* beta-mercuric iodate: r2SCAN+rVV10 and r2SCAN (remark: signs depend on the cell's orientation) piezoelectric stress coefficient (e34) 0.22 C/m², piezoelectric stress coefficient (e36) -0.19 C/m²
* BaMg2Al2N4 (space group Cm): DFT-r2SCAN (remark: signs depend on the cell's orientation) piezoelectric stress coefficient (e11) -0.11 C/m², piezoelectric stress coefficient (e12) -0.08 C/m², piezoelectric stress coefficient (e13) -0.03 C/m², piezoelectric stress coefficient (e15) -0.05 C/m², piezoelectric stress coefficient (e24) 0.02 C/m², piezoelectric stress coefficient (e26) -0.21 C/m²
* BaAg2SnSe3S (space group P1): r2SCAN+rVV10 and r2SCAN (remark: signs depend on the cell's orientation) piezoelectric stress coefficient (e21) 0.08 C/m², piezoelectric stress coefficient (e22) 0.12 C/m², piezoelectric stress coefficient (e23) -0.03 C/m², piezoelectric stress coefficient (e24) 0.00 C/m², piezoelectric stress coefficient (e25) 0.02 C/m², piezoelectric stress coefficient (e26) -0.10 C/m²
* K2Se3 (potassium triselenide) (space group Cmc21): r2SCAN+rVV10 and r2SCAN (remark: signs depend on the cell's orientation) piezoelectric stress coefficient (e15) 0.26 C/m², piezoelectric stress coefficient (e24) -0.04 C/m², piezoelectric stress coefficient (e31) 0.34 C/m², piezoelectric stress coefficient (e32) 0.07 C/m², piezoelectric stress coefficient (e33) 0.24 C/m²
* Mn6OF11 (space group Cm): r2SCAN+U and HSE06 (remark: signs depend on the cell's orientation) piezoelectric stress coefficient (e11) -0.10 C/m², piezoelectric stress coefficient (e12) 0.05 C/m², piezoelectric stress coefficient (e13) -0.10 C/m², piezoelectric stress coefficient (e15) -0.11 C/m², piezoelectric stress coefficient (e24) -0.03 C/m², piezoelectric stress coefficient (e26) 0.04 C/m²
* langasite-type CNGS: DFT-r2SCAN (remark: signs depend on the cell's orientation) piezoelectric stress coefficient (e11) -0.21 C/m², piezoelectric stress coefficient (e14) 1.10 C/m²
* γ-barium pentafluoroaluminate: DFT-r2SCAN (remark: signs depend on the cell's orientation) piezoelectric stress coefficient (e34) -0.11 C/m², piezoelectric stress coefficient (e36) 0.22 C/m²
* Ca2LaTaO6 (space group Pc): DFT-r2SCAN (remark: signs depend on the cell's orientation) piezoelectric stress coefficient (e11) 0.21 C/m², piezoelectric stress coefficient (e12) -0.58 C/m², piezoelectric stress coefficient (e13) -0.15 C/m², piezoelectric stress coefficient (e15) -0.09 C/m², piezoelectric stress coefficient (e24) -0.15 C/m², piezoelectric stress coefficient (e26) -0.07 C/m²